formula & space group & functional & remark & CBM effective mass [m0] \\
\hline
RbKNa$_2$Se$_2$ & P4mm, #99 & PBEsol & - & 0.24 \\
KLaGe$_2$O$_6$ & Imm2, #44 & BEEF-vdW & - & 0.47 \\
Ag$_2$GeCdCl$_6$ & R3, #146 & r2SCAN & - & 0.85 \\
MgHgZnS$_3$ & Imm2, #44 & mTASK & - & 0.28 \\
Mg$_4$S$_2$SeTe & C2/m, #12 & LDA & doubtful & 0.27 \\
Ba$_4$SiGeTe$_8$ & Pm, #6 & r2SCAN & doubtful & 0.68 \\
Pt$_2$P$_3$N & P2$_1$, #4 & optB86b-vdW & doubtful: the gap is so narrow that the bands may be inverted & 0.46 \\
YSc$_2$In$_3$Te$_4$S$_2$ & C2, #5 & HSE06 & - & 0.81 \\
InPbCrF$_6$ & P3, #143 & LDA & - & 1.11 \\
CaMgSe$_2$ & R3m, #160 & r2SCAN & - & 0.80 \\
Cs$_2$PdClBr$_3$ & Amm2, #38 & r²SCAN+SOC & doubtful & 1.23 \\
Sn3PbO6 & R3 & HLE17 & - & 3.36 \\